LDA gives Si substituting for Ga (next to 1 Au and 2 Ga) in Sc3Au2Ga4 (space group C2/m) (1 in 16) a density of states within about 0.4 eV of the Fermi level of 0.486 states/eV per atom.

PBEsol gives Cr2Ti6C3N5 (space group P1, triclinic) a density of states within about 0.4 eV of the Fermi level of 0.357 states/eV per atom, a spin polarisation near the Fermi level of -1.02 % and a largest spin moment on one atom of 1.681 μB.

r2SCAN gives a neutral cobalt interstitial (Co_i) in SnZnCoO4 (space group Imma, orthorhombic) (28-atom simulation cell) a density of states within about 0.4 eV of the Fermi level of 0.125 states/eV per atom, a spin polarisation near the Fermi level of -82.10 %, a net spin moment of the cell of 13.43 μB and a largest spin moment on one atom of 2.503 μB.

HSE06 predicts that a neutral zirconium interstitial (Zr_i) in MnZr3Sc3As2 (space group P31m, trigonal) (27-atom simulation cell) has a density of states within about 0.4 eV of the Fermi level of 0.614 states/eV per atom.

HSE12s predicts that NiMgSi (space group P4/nmm, tetragonal) has a density of states within about 0.4 eV of the Fermi level of 0.370 states/eV per atom.

r2SCAN predicts that a bismuth atom occupying a silicon lattice site (BiSi) (next to 4 C) in Si2C (disilicon carbide) (space group I-4m2, tetragonal) (1 out of 20) has a density of states within about 0.4 eV of the Fermi level of 0.189 states/eV per atom.

rev-vdW-DF2 predicts that an iodine atom occupying a sulfur lattice site (IS) (site 5 of 10) in Mo2NbTa2S10 (space group P1, triclinic) (1 out of 20) has a density of states within about 0.4 eV of the Fermi level of 0.397 states/eV per atom.

r2SCAN gives an iodine atom occupying a tellurium lattice site (I_Te) (4-fold site) in AgV4Te8 (space group I-4m2, tetragonal) (1 out of 16) a density of states within about 0.4 eV of the Fermi level of 0.484 states/eV per atom, a spin polarisation near the Fermi level of 48.05 %, a net spin moment of the cell of 13.05 μB and a largest spin moment on one atom of 1.993 μB.

r²SCAN+SOC gives GaCu2LaGe (space group I4mm, tetragonal) a density of states within about 0.4 eV of the Fermi level of 0.369 states/eV per atom.

r2SCAN gives Ge substituting for Si in Rh2AgSi (space group P4/mmm) (1 in 8) a density of states within about 0.4 eV of the Fermi level of 0.451 states/eV per atom.

r2SCAN gives a nickel atom occupying a niobium lattice site (NiNb) in 1T-niobium diselenide (11.1% Ni substitution) a density of states within about 0.4 eV of the Fermi level of 0.503 states/eV per atom.

PBEsol gives a neutral V vacancy (site 3 of 4) in V15Rh (space group Pm-3m) (32-atom cell) a density of states within about 0.4 eV of the Fermi level of 1.327 states/eV per atom.

r2SCAN gives a neutral vacant nickel site (VNi) (site 3 of 4) in Ni9Mn2Sb (space group P4/mmm, tetragonal) (48-atom simulation cell) a density of states within about 0.4 eV of the Fermi level of 0.640 states/eV per atom, a spin polarisation near the Fermi level of -27.10 %, a net spin moment of the cell of 45.33 μB and a largest spin moment on one atom of 3.636 μB.

AM05 gives AlGa4Fe (space group I4/mcm, tetragonal) a density of states within about 0.4 eV of the Fermi level of 0.617 states/eV per atom, a spin polarisation near the Fermi level of -9.36 % and a largest spin moment on one atom of 0.289 μB.

LDA gives a molybdenum atom occupying a tantalum lattice site (MoTa) in Ta2Hf2CN3 (space group P-3m1, trigonal) (1 out of 8) a density of states within about 0.4 eV of the Fermi level of 0.309 states/eV per atom.

HSE06 predicts that RuCoCu4Au3 (space group Imm2) has a density of states within about 0.4 eV of the Fermi level of 0.302 states/eV per atom, a spin polarisation near the Fermi level of -31.48 % and a largest spin moment on one atom of 2.296 μB.